Calculated properties

crystal  space group  theory  remark  energy of mixing ΔE<sub>mix</sub> (reference states: Si<sub>2</sub>N<sub>2</sub>O and Si<sub>2</sub>As<sub>2</sub>O, both in space group Cmc21) [meV per atom]
Si<sub>4</sub>As<sub>3</sub>NO<sub>2</sub>  #1  GGA-PBEsol  doubtful: the cell and its end members may not have kept one structure  102.1